First-principles data

PBE run on Sn₈AuNi in C222, orthorhombic, (001)-plane biaxial strain: +1% (remark: doubtful) finished: strain energy = 1.655 meV/atom
PET-MAD-S 1.6 (machine-learned potential) run on C54 TiGe2 in Fddd, +3.6% shear strain between [010] and [001] finished: strain energy = 4.633 meV/atom, shear stress τ = 2.642 GPa
MACE-MPA-0 (machine-learned potential) run on PbSnSeTe in P4/mmm, -3% biaxial strain in the (001) plane finished: strain energy = 20.47 meV/atom, average in-plane normal stress (+ tensile, − compressive) = -3.750 GPa
PBE run on Ge₂SiC in P3m1, trigonal, (0001)-plane biaxial strain: +3% finished: strain energy = 17.99 meV/atom, average in-plane normal stress (+ tensile, − compressive) = 5.543 GPa